compound, case, functional, remark, energy of mixing from Sn2SSe and Ge2SSe as such sheets [meV/atom]
SnGe5S3Se3, 2D sheet, HSE06, doubtful: it includes the strain energy of another functional's geometry, -5.045